Simulation summary

| Formula | Symmetry | Case | Theory | Work function φ [eV] |
|---|---|---|---|---|
| (100)-oriented LaSc2Ga4 surface | Immm, #71 | 4.1 Å film | r2SCAN meta-GGA | 3.47 |